compound & space group & functional & result \\
\hline
ScHfNiRu & F-43m & DFT (r2SCAN) & unscreened plasma energy of free electrons 5.09 eV; lowest plasmon 12.96 eV; sunlight absorbed by an opaque piece 45 %; daylight through a 10 nm film 35 %; mean interband ε2 from 800 to 2500 nm 30 \\
Be2Pa3Si4 & C2/m & DFT (r2SCAN) & wavelength (dip in reflectance) 610 nm; reflectance (dip in reflectance) 42 % \\
CuF6La & R-3 & DFT (r2SCAN) & formation energy -3.01 eV per atom \\
CrGa2Ir & Fm-3m & r2SCAN + spin-orbit coupling & spin magnetisation 0.69 T \\
Al2Cu2NiPdTi2 & P-4m2 & DFT (r2SCAN) & electrons per atom (filled shells, Ti 3d) 3.0; band centre from the Fermi level (filled shells, Ti 3d) -2.14 eV; electrons per atom (filled shells, Ni 3d) 8.8; band centre from the Fermi level (filled shells, Ni 3d) -2.22 eV; electrons per atom (filled shells, Pd 4d) 9.2; band centre from the Fermi level (filled shells, Pd 4d) -4.13 eV \\
CdCeKSe3 & Cmcm & r2SCAN+rVV10 & energy above hull 33 meV/atom; cohesive energy 4.01 eV/atom; density 4.90 g/cm³ \\
CaIrO6Zn2 & C2/c & DFT (r2SCAN) & elastic constant (C11) 171 GPa; elastic constant (C12) 95.7 GPa; elastic constant (C13) 101 GPa; elastic constant (C22) 220 GPa; elastic constant (C23) 106 GPa; elastic constant (C33) 267 GPa \\
K2Ni2S4Zr & P-1 & DFT (r2SCAN) & electrons per atom (filled shells, K 3p) 6.0; band centre from the valence band top (filled shells, K 3p) -14.84 eV; electrons per atom (filled shells, Ni 3d) 8.7; band centre from the valence band top (filled shells, Ni 3d) -2.10 eV; electrons per atom (filled shells, Zr 4d) 2.7; electrons per atom (filled shells, S 3p) 4.9 \\
AgLi3Pu2S6 & C2/m & DFT (r2SCAN) & electron effective mass 7.60 electron masses \\
GePt2Sr2 & Fdd2 & DFT (r2SCAN) & mean Bader charge (Sr) 1.36 e; mean Bader charge (Pt) -1.25 e; mean Bader charge (Ge) -0.23 e \\
MoTi6Zn5 & Cmmm & DFT (r2SCAN) & shear modulus 51.8 GPa; Young's modulus 138 GPa; Poisson ratio 0.33; density 6.40 g/cm³; hydrostatic bulk modulus 132 GPa; universal anisotropy index 3.8 \\
NaS2Y & R-3m & DFT (r2SCAN) & field gradient Vzz (Na) -0.134 ×10²¹ V/m²; field gradient's asymmetry (Na) 0.00; quadrupole coupling size (Na) 0.337 MHz; highest NQR line (Na) 0.168 MHz; field gradient Vzz (Y) 1.48 ×10²¹ V/m²; field gradient's asymmetry (Y) 0.00 \\
Cs2Pt & P63/mmc & DFT (r2SCAN) & shear modulus 6.5 GPa; Young's modulus 17.2 GPa; Poisson ratio 0.33; density 6.71 g/cm³; hydrostatic bulk modulus 15.7 GPa; universal anisotropy index 1.8 \\
SrMg2Si2 & I4/mmm & DFT (r2SCAN) & electrons per atom (filled shells, Si 3p) 4.0; band centre from the Fermi level (filled shells, Si 3p) -2.72 eV \\
Ag2Br9Cs3Pd & P-3m1 & r2SCAN+rVV10 & electrons per atom (filled shells, Cs 5p) 6.0; band centre from the Fermi level (filled shells, Cs 5p) -7.11 eV; electrons per atom (filled shells, Ag 4d) 9.7; band centre from the Fermi level (filled shells, Ag 4d) -3.46 eV; electrons per atom (filled shells, Pd 4d) 8.7; band centre from the Fermi level (filled shells, Pd 4d) -3.06 eV \\
CoMgZn12 & C2/m & DFT (r2SCAN) & plasma frequency 5.52 eV; rms Fermi velocity 8.30 ×10⁵ m/s; resistivity times mean free path 14.2 ×10⁻¹⁶ Ω m²; lowest plasma frequency 5.12 eV; highest plasma frequency 6.02 eV; resistivity times mean free path along best axis 12.3 ×10⁻¹⁶ Ω m² \\
Rb2FeI4 & P21 & r2SCAN+U+rVV10 & elastic constant (C46) -1.2 GPa \\
CoFeNiTi & Pmmm & r2SCAN + spin-orbit coupling & spin magnetisation 0.69 T \\
Ga2MnNiRh4 & P4/mmm & DFT (r2SCAN) & mean Bader basin volume (Mn) 9.9 Å³; mean Bader basin volume (Ni) 10.4 Å³; mean Bader basin volume (Rh) 16.1 Å³; mean Bader basin volume (Ga) 11.0 Å³ \\
V5Pd4Pt & P4/mmm & DFT (r2SCAN) & plasma frequency 3.96 eV; rms Fermi velocity 2.91 ×10⁵ m/s; resistivity times mean free path 10.1 ×10⁻¹⁶ Ω m²; lowest plasma frequency 3.92 eV; highest plasma frequency 4.06 eV; resistivity times mean free path along best axis 9.78 ×10⁻¹⁶ Ω m² \\
As2Au3K2Rb & R-3m & r2SCAN+rVV10 & mean Bader charge (Rb) 0.78 e; mean Bader charge (K) 0.78 e; mean Bader charge (Au) -0.39 e; mean Bader charge (As) -0.58 e \\
BaCu2Ga4Pd & R-3m & DFT (r2SCAN) & field gradient Vzz (Ba) -5.68 ×10²¹ V/m²; field gradient's asymmetry (Ba) 0.00; quadrupole coupling size (Ba) 32.4 MHz; highest NQR line (Ba) 16.2 MHz; field gradient Vzz (Cu) -0.23 ×10²¹ V/m²; field gradient's asymmetry (Cu) 0.00 \\
BaCuGa2 & R-3m & DFT (r2SCAN) & elastic constant (C11) 110 GPa; elastic constant (C12) 35.1 GPa; elastic constant (C13) 22.7 GPa; elastic constant (C33) 93.1 GPa; elastic constant (C44) 22.3 GPa; elastic constant (C14) 11.0 GPa \\
Ag2Al4Sc3 & C2/m & DFT (r2SCAN) & nearest neighbours (Ag–Al) 2.58 Å; nearest neighbours (Sc–Al) 2.98 Å \\
LaGaO3 & I4/mcm & DFT (r2SCAN) & mean Bader charge (La) 2.16 e; mean Bader charge (Ga) 2.01 e; mean Bader charge (O) -1.39 e \\
Au4AtCl3 & Cmm2 & hybrid DFT (HSE06) & calculated least direct gap 2.09 eV; calculated band gap with spin-orbit coupling 1.67 eV; calculated least direct gap with spin-orbit coupling 1.67 eV \\
Al2Br8Ni & C2/c & r2SCAN+U+rVV10 & electron density of states mass 16 m_e; effective density of conduction states at 300 K 1.6e+21 per cm³; distance to the next conduction band of its spin 0.00 eV; hole mass 5.7 m_e; hole density of states mass 5.8 m_e; effective density of valence states at 300 K 3.5e+20 per cm³ \\
O2RbSb & C2/c & r2SCAN + spin-orbit coupling & r2SCAN gap with the coupling 2.55 eV \\
AsP3Pd4Sr2 & P-4m2 & DFT (r2SCAN) & electrons per atom (filled shells, Pd 4d) 9.3; band centre from the Fermi level (filled shells, Pd 4d) -3.56 eV; electrons per atom (filled shells, As 4s) 1.7; band centre from the Fermi level (filled shells, As 4s) -11.16 eV; electrons per atom (filled shells, As 4p) 3.7; band centre from the Fermi level (filled shells, As 4p) -3.80 eV \\
IrZnBi & I4/mmm & DFT (r2SCAN) & volume 18.9 Å³ per atom \\
At6CeNaRb2 & Fm-3m & r2SCAN+rVV10 & nearest neighbours (Na–At) 3.12 Å; nearest neighbours (Ce–At) 3.18 Å; nearest neighbours (Rb–At) 4.45 Å \\
AuBaCaN & Cmcm & DFT (r2SCAN) & mean Bader charge (Ba) 1.31 e; mean Bader charge (Ca) 1.41 e; mean Bader charge (Au) -0.79 e; mean Bader charge (N) -1.92 e \\